MoTe2 (molybdenum ditelluride), two-dimensional structure by HSE06@PBE => calculated electronic band gap 1.61 eV
Ge5SSe4 (space group R-3m, No. 166) by PET-OMat-S (machine-learned potential) => formation energy from the elements -0.20 eV atom⁻¹